Computed values

crystal	symmetry	case	theory	QB(Sn, TS) from Bader charge analysis [e]	transition-state tin magnetic moment [μB]	saddle-point relaxation volume [Å3]	minimum Sn-N distance at the transition state [Å]	minimum Sn-Hf distance at the transition state [Å]
HfN (hafnium mononitride)	Fm-3m	tin hopping between interstitial positions	r²SCAN	-0.17	0	38.4	2.08	2.40